DFT results

| compound | space group | case | functional | result | measured |
|---|---|---|---|---|---|
| α-cristobalite GeO2 | - | +2% uniaxial strain along [100] | HSE06 | lattice constant c 7.189 Å; density 3.649 g/cm³; mean distance to the nearest neighbour 1.735 Å; shortest distance from Ge to its first shell of neighbours 1.735 Å; longest distance from Ge to its first shell of neighbours 1.739 Å; mean transverse strain -0.180 % | unstrained GeO2 (amorphous): density = 3600 kg/m³; unstrained GeO2 (α-cristobalite type, P41212): a = 4.99, c = 7.06 Å |
| AgCuAu3Sn3 | P3m1, no. 156 | -3% biaxial strain in the (10-10) plane | r2SCAN | lattice constant c 10.63 Å; density 11.08 g/cm³; mean distance to the nearest neighbour 2.683 Å; shortest distance from Ag to its first shell of neighbours 2.807 Å; longest distance from Ag to its first shell of neighbours 2.826 Å; strain normal to the (10-10) plane 5.011 % | - |